Calculated properties

Crystal  System  Functional  Remark  BE(Si 2p3/2) relative to E_vac of the surface prior to adsorption (single-line experimental calibration) [eV]  ΔBE(Si 2p3/2) vs. the substrate peak [eV]  Initial-state part of BE(Si 2p3/2) − BE(substrate Si 2p3/2) [eV]  Si 2p3/2 final-state shift vs. the substrate line [eV]
Si(100)-(2×1):F with F–Si–Si–F dimers  Si atom (in C6H16NSi; bonded to 2 H and N, and to F of the surface) of reacted SiH3(NiPr2) (split into C6H16FNSi (with F from the slab, with no bond to the surface) and H (on Si)), at a coverage of 0.85/nm²  r2SCAN ΔSCF on r2SCAN+rVV10 geometries  its lab check passed, but had no case like this; other products may be lower  107.10  1.56  -0.64  2.20